Simulation summary

At the HSE06 on r²SCAN geometries level, an H atom (of a hydroxyl; nearest O at 0.985 and 1.86 Å; its O has Zn at 2.05 Å (which has 4 O), Zn at 2.06 Å (4 O), Zn at 2.08 Å (5 O)) at interstitial H (charge +1; as a hydroxyl; nearest metals Zn at 2.5 Å, Zn at 2.5 Å, Zn at 2.6 Å, Zn at 2.6 Å and Zn at 2.6 Å) in a-In-Zn-O (cation ratio In:Zn = 1:3) (remark: such values missed their lab check, which had only other elements; a learned potential made the glass; includes a lasting rearrangement of the glass) shows a ²H QCC (C_Q) of 0.236 MHz and an EFG asymmetry parameter η of 0.07.